Task: estimate the r²SCAN result for In3 Pd4 Ti1 (space group P4/mmm).
Answer: CIE L* 81, CIELAB red-green coordinate a* -2, CIELAB b* (+ yellow, − blue) 4 and CIELAB chroma 4

Task: estimate the r²SCAN result for LaZr3 (space group P4/mmm).
Answer: CIE L* 84, CIELAB red-green coordinate a* 2, CIELAB b* (+ yellow, − blue) 2 and CIELAB chroma 3

Task: estimate the r²SCAN result for TiRuRhSb (space group I-4m2).
Answer: CIE L* 79, CIELAB red-green coordinate a* 0.00, CIELAB b* (+ yellow, − blue) -5 and CIELAB chroma 5

Q: What does r²SCAN give for Ir1 Nb1 Pt1 Ru1 (space group Pmmm)?
A: The CIE L* is 84, the CIELAB red-green coordinate a* is 0.00, the CIELAB b* (+ yellow, − blue) is -1 and the CIELAB chroma is 1.